Crystal & Symmetry & Case & Functional & Volume per atom [Å³ per atom] \\
\hline
Pb4Ge3Sn & Cmm2, No. 35 & (100) in-plane biaxial strain of +2% & r²SCAN & 34.0 \\
Mg3In2O6 & R3m, No. 160 & - & DFT-LDA & 12.6 \\